DFT results

r2SCAN meta-GGA gives interstitial sulfur (S_i) in RhSi (space group Pnma) (lowest-energy site, S coordinated by 1 Si and 3 Rh, host Si pushed off lattice sites) a d_min(S-Si) of 2.04 Å, a d_min(S-Rh) of 2.17 Å and a S–vacancy distance (vacancy on the nearest ideal Si site) of 1.22 Å.